Calculated properties

At the r²SCAN level, a Zn atom (bonded to 4 O; 3.21 Å from the defect) at interstitial H (charge -1; as H on metal; nearest metals Zn at 1.7 Å, In at 2.0 Å, Ga at 2.4 Å, Zn at 3.0 Å and Ga at 3.1 Å) in amorphous InGaZnO4 (cooled at 3 K/ps) (remark: such values missed their lab check; a learned potential made the glass; usually not the lowest form at this charge) shows a ⁶⁷Zn quadrupolar coupling constant C_Q of 12.4 MHz and an EFG asymmetry parameter η of 0.59.